Q: What does DFT-PBE give for InMnO3 [P63/mmc, No. 194] (remark: not the ground state)?
A: The net moment is 0.8 μB per atom.

Q: What does DFT-PBEsol give for RuCo2Pt3Ni2 [P4mm, No. 99]?
A: The net moment is 0.5 μB per atom.

Task: estimate the DFT-HSE06 result for ZnFeNiO4 [Imma, No. 74].
Answer: net moment 0.0 μB per atom

Task: estimate the DFT-PBEsol result for CrPt2CoO4 [C2/m] (-1.5% biaxial strain in the (001) plane) (remark: doubtful).
Answer: net moment 0.4 μB per atom

Task: estimate the DFT-PBE result for Ba2FeSnO6 [P4/mmm] (-2.25% uniaxial strain along [001]).
Answer: net moment 0.4 μB per atom

Q: What does DFT-r2SCAN give for Ag2Co2AlGaO6 [Pmm2] (+2.4% biaxial strain in the (001) plane) (remark: not the ground state)?
A: The net moment is 0.5 μB per atom.

Task: estimate the mBJ result for MnCdTe2 [R3m] (spins alternating (10-10) planes).
Answer: net moment 0.0 μB per atom

Q: What does DFT (LDA) give for TiIrCoNi [Pmmm]?
A: The net moment is 0.1 μB per atom.